DFT-PBEsol predicts that Y2CuNi in P4/mmm has a computed electronic band gap of 0.0 eV.

DFT-HSE06 gives AgLi2PS4 in I-42m (+4.5% shear strain between [100] and [001]) a lowest zone-center optical phonon frequency (negative if imaginary) of 54.18 cm-1.

DFT-PBEsol predicts that Ga3AlP3Sb in Amm2 has a me* of 0.30 m0.

optB86b-vdW predicts that CdBe7S5Se3 in P3m1 has a computed lowest direct band-gap energy E_dir of 1.952 eV.

r2SCAN+SOC gives La2NiSi in R3m (on the lattice of La2NiGa) an electronic density of states near the Fermi level (within about 0.2 eV) of 0.689 states/eV per atom and a mean carrier speed at the Fermi energy of 2.585 10⁵ m/s.

r2SCAN+rVV10 gives Ge2InSbSe5 in R3m (remark: doubtful: differences from other cells or methods may come from unequal k-meshes, smearings or other settings) a lowest zone-center optical phonon frequency (negative if imaginary) of 24.15 cm-1.

DFT-r2SCAN gives MnFe in P-6m2 a cell parameter a of 2.449 Å, a lattice parameter c of 3.897 Å, a crystallographic density Dx of 9.089 g/cm³ and a mean nearest-neighbour distance of 2.407 Å.

DFT-r2SCAN gives TiTaCo2Si2 in Amm2 a crystallographic density Dx of 8.605 g/cm³, a mean nearest-neighbour distance of 2.428 Å, a cell parameter a of 3.827 Å, a lattice parameter b of 3.210 Å, a lattice parameter c of 12.66 Å and a mean first-shell distance at the Co site of 2.514 Å.

rVV10 gives In2ZrCl6 in P-3m1 a volume per atom of 27 Å3/atom.

r2SCAN+D3(BJ) gives CdSbSe3 in R-3 a lowest zone-center optical phonon frequency (negative if imaginary) of 27.81 cm-1.

DFT-PBEsol gives AgMgAsS4 in I-4 a formation energy from the elements of -0.4 eV per atom.

DFT-r2SCAN predicts that CoAlGe in P4/nmm ((110) biaxial strain, ε = -1%) has a lattice strain perpendicular to the (110) planes of 0.736 %.

HSE12 predicts that Ag2CdGeTe2Se2 in C2 ((100) biaxial strain, ε = -1.5%) has a computed lowest direct band-gap energy E_dir of 1.023 eV.

PBEsol+DMFT predicts that Cr2In in I4/mmm has a maximum long-time d-shell magnetic moment in the paramagnetic phase of 0.387 μB, a largest equal-time local magnetic moment of any d shell of 2.048 μB and a quasiparticle mass enhancement factor m*/mb of 1.457.

PBEsol+DMFT gives YNiZn4 in R3m (constrained to the YPdZn4 lattice) a maximum long-time d-shell magnetic moment in the paramagnetic phase of 0.055 μB, a largest equal-time local magnetic moment of any d shell of 0.938 μB and a quasiparticle mass enhancement factor m*/mb of 1.078.

r2SCAN+D3(BJ) gives 3R-tantalum diselenide in R3m (under an applied pressure of 6 GPa) an electronic density of states near the Fermi level (within about 0.2 eV) of 0.728 states/eV per atom and a mean carrier speed at the Fermi energy of 3.047 10⁵ m/s.